Mo5Si3 in I4/mcm, V_Si, site symmetry m.2m, multiplicity 8
functional: RPBE + dilute-defect thermodynamics
remark: the same calculation in r2SCAN missed its lab check on diffusion in compounds
apparent activation energy of defect formation at 300 °C in the perfectly stoichiometric compound: 1.96 eV
effective defect formation energy E_f,eff from the local Arrhenius slope of concentration at 300 °C, off-stoichiometric with 0.2 at.% excess Mo: 1.33 eV
effective defect formation energy E_f,eff from the local Arrhenius slope of concentration at 300 °C, off-stoichiometric with 0.2 at.% excess Si: 2.95 eV

zinc-blende ZnS(110), with one H2S for each top Zn, a third of them split into SH and H, band of the rock of SH2 bonded to Zn (mixed with the wag of SH2 bonded to Zn; the higher in wavenumber of 2 such; one mode per cell), 1.2 nm² cell
functional: PBEsol
remark: not checked against measurements; rough, from few k-points
per-cell infrared absorption intensity summed over x and y in the surface plane: 1.7 km/mol

Sn-substituted rutile TiO2 (1 Sn_Ti per 8-f.u. cell), (001) film, 0% biaxial strain, space group C2/m, ideal rutile axes with a ≤ b
functional: r2SCAN+rVV10
remark: not checked against measurements; from finite fields, so perhaps 2-3% low
clamped-ion permittivity ε_∞,a: 5.88
relative permittivity at optical frequencies for E ∥ b: 5.88
clamped-ion dielectric constant in the c direction: 6.91

amorphous Al2O3 surface with an OH density of 7.2 nm⁻², inhibitor layer of butyl(dimethylamino)dimethylsilane (bound by SiMe2(nBu)(NMe2) + H* → SiC6H15* + C2H7N), 1.11 nm² surface unit cell, packing density 0.9 molecules/nm²
functional: r2SCAN+rVV10
remark: one patch of a glass that a learned potential made; the slab has a lower form
fractional coverage based on van der Waals radii: 0.42
widest opening diameter: 6.3 Å
mean h_top of the molecules, measured from the surface: 3.9 Å

amorphous InGaZnO4 with 6.9 OH per nm², reaction O-H* + O-SiMe2(NMe2)* → (O)2SiMe2* + HNMe2 (later ligand exchange; following O-H* + SiMe2(NMe2)2 → O-SiMe2(NMe2)* + HNMe2; the grafted Si is bonded to one O of the surface), 1.16 nm² cell
functional: r2SCAN+rVV10
remark: not checked against measurements; may be largely strain; one patch of a glass that a learned potential made; other bonds change too
ΔE_rxn (separated products): 1.19 eV
energy of reaction to the adsorbed products (desorption not included): 0.81 eV
product desorption energy: 0.38 eV

amorphous Ga-Zn mixed oxide with a molar Ga-to-Zn ratio of 2:1, Ga atom (bonded to 4 O at 1.81 to 1.91 Å) (the lower in coupling of 2 such), defect-free, melt-quenched sample 2
functional: r2SCAN with semicore states
remark: such values missed their lab check; a learned potential made the glass
NQCC C_Q for Ga-71: -20.1 MHz

Al3Zr4 in P6/mmm, Zr_i, interstitial void site, not a split interstitial, lowest-energy configuration found
functional: PBEsol + dilute-defect thermodynamics with r2SCAN vibrations
remark: not checked against measurements
log10 c_eq (per lattice site) at 400 °C, stoichiometric composition: -32.2
log10 of the equilibrium defect concentration per lattice site at 400 °C with 0.2 at.% excess Al: -35.1
log10 of the equilibrium defect concentration per lattice site at 400 °C with 0.2 at.% excess Zr: -29.2

hydroxylated rutile SnO2(110), with 4.7 terminal OH and 4.7 bridging OH per nm², surface Sn atom (bonded to 6 O; 2.0 Å below the surface's top heavy atom; one of 12 alike)
functional: PBEsol ΔSCF on r2SCAN+rVV10 geometries
remark: its lab check passed, but had no case like this
Sn 3d5/2 core-level shift with respect to the substrate line: 0.09 eV